Computed values

We ran HSEsol on NiCo$_{3}$Ru$_{2}$(11$\bar{2}$0) surface (space group #156) (3.9 Å slab) (remark: doubtful) and found that its work function Φ is 4.3 eV.

When SnPt$_{2}$Ca$_{2}$(100) surface (space group #71) (8.9 Å slab) is calculated with r²SCAN+SOC, the work function Φ is 3.7 eV.

When AuW(110) surface (space group #221) (4.5 Å slab) is calculated with r2SCAN, the work function Φ is 5.0 eV.

We ran r²SCAN+SOC on NbTa$_{2}$TiC$_{4}$(100) surface (space group #119) (4.4 Å slab) and found that its work function Φ is 3.3 eV.

When ordered Hf$_{0.25}$Zr$_{0.5}$Ti$_{0.25}$N(010) surface (space group #12) (4.7 Å slab) is calculated with AM05, the work function Φ is 2.7 eV.

When Zn$_{4}$Th(100) surface (space group #139) (4.2 Å slab) is calculated with r²SCAN+SOC, the work function Φ is 4.2 eV.

When a (110) film of MgCu5 (about 10 Å thick ({311} on the underlying cubic axes)) is calculated with r2SCAN, the work function Φ is 4.5 eV.

We ran HSE06 on AuBa$_{2}$O$_{4}$(001) surface (space group #139) (6.4 Å slab) (remark: doubtful) and found that its work function Φ is 3.2 eV.

We ran PBEsol on AgYCa$_{2}$(110) surface (space group #99) (12.9 Å slab) and found that its work function Φ is 3.0 eV.

When Pt$_{3}$Fe$_{2}$(100) surface (space group #43) (9.2 Å slab) is calculated with HSE06, the work function Φ is 5.1 eV.

We ran MGGAC on a slab cut parallel to the (10$\bar{1}$0) plane of ZnMo$_{2}$ (slab thickness ca. 12 Å, Miller indices {211} referred to the underlying cubic lattice) and found that its work function Φ is 3.9 eV.

When PtNp(010) surface (space group #63) (10.3 Å slab) is calculated with rMS-RPBEl, the work function Φ is 2.8 eV.

When a slab cut parallel to the (110) plane of CuTiZr$_{2}$ (approximately 11 Å thick) is calculated with PBEsol, the work function Φ is 3.9 eV.

We ran rMS-RPBEl on the (001) surface of CaRu4Sn6 (space group I-42m) (9.8 Å film) and found that its work function Φ is 4.5 eV.

When MoTaHf$_{2}$Si$_{2}$(100) surface (space group #31) (7.0 Å slab) is calculated with r²SCAN+SOC, the work function Φ is 4.0 eV.

We ran LDA on Ru$_{2}$MoNb$_{3}$(010) surface (space group #65) (13.4 Å slab) and found that its work function Φ is 4.4 eV.

When MoW$_{4}$Nb(010) surface (space group #38) (4.7 Å slab) is calculated with r2SCAN, the work function Φ is 4.0 eV.

When the (100) surface of TaPt (space group Pmma) (16.1 Å film) is calculated with r2SCAN, the work function Φ is 4.9 eV.

We ran HSE06 on the (100) surface of TiMo6 (space group Fmmm) (4.7 Å film) and found that its work function Φ is 3.8 eV.

We ran BEEF-vdW on a 2D form of Nb$_{2}$PdTe$_{6}$ and found that its work function Φ is 4.9 eV.

When the (101) surface of La2PdGa10 (space group I4/mmm) (12.9 Å film) is calculated with vdW-DF3-opt1, the work function Φ is 4.2 eV.

When PtYP(11$\bar{2}$0) surface (space group #187) (6.1 Å slab) is calculated with PBEsol, the work function Φ is 4.1 eV.

We ran LDA on a slab cut parallel to the (001) plane of PtIr (about 8 Å thick, with cobalt in place of the outermost iridium) and found that its work function Φ is 5.2 eV.

When I_Se (site 3 of 3) in a sheet of PtVSe₃Te (16.7% I substitution) is calculated with SCAN+rVV10, the work function Φ is 4.9 eV.